Calculated properties

Compound, Symmetry, Theory, Result, expt.
trigonal MgZnO2, "P3m1, No. 156", DFT (PBEsol), lattice constant a 3.263 Å; lattice constant c 15.44 Å, -
trigonal PbSiGe2, "P3m1, No. 156", DFT (r2SCAN), lattice constant a 4.180 Å; lattice constant c 13.86 Å, -
TiMo, Cmmm, DFT (LDA), lattice constant a 3.102 Å; lattice constant b 4.598 Å; lattice constant c 4.202 Å; density 7.970 g/cm³; mean distance to the nearest neighbour 2.611 Å; shortest distance between two atoms 2.611 Å, -
rhombohedral CsBe2BO3F2, "R32, No. 155", DFT (r2SCAN), lattice constant a 4.459 Å; lattice constant c 21.36 Å, "a = 4.439, c = 21.125 Å (single crystal)"